Computed values

Compound, Symmetry, Theory, Remark, Result
InAlO3, R3m, r2SCAN+rVV10, doubtful, m_h* (harmonic average over directions) 1.494 mₑ
Ca2ZrPbO6, R3, PBEsol, doubtful, m_h* (harmonic average over directions) 2.316 mₑ
BaTiN2, P4/nmm, PBEsol, doubtful, m_h* (harmonic average over directions) 0.869 mₑ
Mg2Zn3S2SeTe2, Cm, r2SCAN, -, m_h* (harmonic average over directions) 0.540 mₑ; maximum zone-centre vibrational frequency of the computational cell 352.2 cm⁻¹; mixing energy relative to Zn5S2SeTe2 and Mg5S2SeTe2 in the Cm structure 25.02 meV atom⁻¹
Ba2ZrTiS6, Fm-3m, HLE17, -, m_h* (harmonic average over directions) 0.731 mₑ
Mg2Zr3TiO10, Cm, PBEsol, doubtful, m_h* (harmonic average over directions) 3.701 mₑ
VNIF3, P-1, r2SCAN+D3(BJ), doubtful, m_h* (harmonic average over directions) 2.907 mₑ
Y2S2Se, Immm, PBEsol, doubtful, m_h* (harmonic average over directions) 0.637 mₑ
Cs3Au2Br, Immm, r2SCAN, -, m_h* (harmonic average over directions) 1.037 mₑ
MgPb3S4, C2/m, r2SCAN, -, m_h* (harmonic average over directions) 0.247 mₑ
PtTeO4, I-4, mBJ, doubtful, m_h* (harmonic average over directions) 3.155 mₑ
NaYAs2O7, C2, PBEsol, doubtful, m_h* (harmonic average over directions) 3.974 mₑ
ordered Sr0.5Ca0.5S, R-3m, r2SCAN, -, m_h* (harmonic average over directions) 0.542 mₑ
Ba2TaNO3, Cmcm, LDA, doubtful, m_h* (harmonic average over directions) 0.437 mₑ
Sr2Sn4TeS5, C2, r2SCAN, -, m_h* (harmonic average over directions) 0.216 mₑ; maximum zone-centre vibrational frequency of the computational cell 225.6 cm⁻¹
Mg4SSe2Te, P-4m2, r2SCAN, doubtful, m_h* (harmonic average over directions) 0.702 mₑ
NaInS2, I-42d, r2SCAN, -, m_h* (harmonic average over directions) 0.718 mₑ
RbKAu2C4, I4/mmm, rSCAN, -, m_h* (harmonic average over directions) 0.703 mₑ
MgScNS, P4/mmm, WC, -, m_h* (harmonic average over directions) 0.325 mₑ
SrPb2O2Cl2, C2/m, r2SCAN+rVV10, doubtful, m_h* (harmonic average over directions) 2.609 mₑ
Ga5N2P2As, Imm2, EV93, doubtful, m_h* (harmonic average over directions) 0.256 mₑ
YNbO4, P2/c, r2SCAN+D3(BJ)-ATM, -, m_h* (harmonic average over directions) 1.778 mₑ
Cs2GeP2, Ibam, HLE17, -, m_h* (harmonic average over directions) 1.270 mₑ
IrInS, Pmn2_1, MS2, -, m_h* (harmonic average over directions) 0.608 mₑ
half-Heusler ZrIrSb, -, PBEsol, -, m_h* (harmonic average over directions) 0.361 mₑ; Hill-averaged shear modulus G_H 75.05 GPa; E_Hill 195.5 GPa; C11 259.4 GPa; C12 118.2 GPa
P2Te2S, R-3m, vdW-DF-C09, -, m_h* (harmonic average over directions) 0.189 mₑ
Ag5BiF8, C2/m, LDA, doubtful, m_h* (harmonic average over directions) 5.541 mₑ
Li4HfS4, I-42m, PBEsol+SOC, -, m_h* (harmonic average over directions) 1.492 mₑ; Hill-averaged shear modulus G_H 13.71 GPa; E_Hill 35.08 GPa; C11 60.06 GPa; C12 13.84 GPa
B3PN2, Cmcm, r2SCAN+rVV10, "doubtful: the cells may differ in a second way, such as a distortion that only some of them made, so their differences needn't come from the stated change", m_h* (harmonic average over directions) 0.313 mₑ
Mg2SnGeN4, I-4, LDA, -, m_h* (harmonic average over directions) 0.591 mₑ
LiBeAs, P6_3mc, MS-B86bl, -, m_h* (harmonic average over directions) 0.239 mₑ
BaSnN2, I-42d, PBEsol, -, m_h* (harmonic average over directions) 1.232 mₑ; Hill-averaged shear modulus G_H 32.13 GPa; E_Hill 85.77 GPa; C11 196.1 GPa; C12 67.61 GPa